{"formula": "LiAg2SbS4", "sg": "I-4", "xc": "PET-OMat-S (machine-learned potential)", "ΔH_f [eV atom⁻¹]": -0.37}